According to PBEsol, MgSSeZn in P3m1, trigonal has an atomic volume of 22.5 Å³/atom.
At the LDA level, MoSSe in P-6m2, hexagonal (-1% uniaxial strain along [0001]) shows an atomic volume of 18.0 Å³/atom.
At the LDA level, TaVC2 in R-3m shows an atomic volume of 9.7 Å³/atom.
According to revPBE, Al3Cu2Ir in Fmm2, orthorhombic (at 1.5 GPa) has an atomic volume of 14.1 Å³/atom.
At the PBEsol level, AgCuO6Ta2 in R32, rhombohedral shows an atomic volume of 11.4 Å³/atom.
According to PBE+U, Cs3Cu2F9Fe in P4/mmm, tetragonal has an atomic volume of 17.3 Å³/atom.
According to PBE, O6PbSrTi2 in P4/mmm, tetragonal has an atomic volume of 12.3 Å³/atom.
According to rigid-ion Morse (force field), O8Si3Zr in P-4m2, tetragonal (-3% biaxial strain in the (001) plane) has an atomic volume of 19.9 Å³/atom.